First-principles data

HSE06 hybrid DFT gives W on Si's site near the interface of SiO2 on Si3N4 (1.2 Å into the amorphous SiO2 from interface 2, at a site bonded to 1 N + 3 O) (remark: one site in one model; a metastable level; includes a wider rearrangement of the stack; this method missed its lab check; includes rebonding) a vertical CTL (-1 → 0) referenced to the VBM of a-Si3N4 of 1.04 eV, an E_rel (q: -1 → 0, after the vertical transition) of 2.48 eV and a total mass-weighted displacement, 0/-1 of 10.8 amu^½ Å.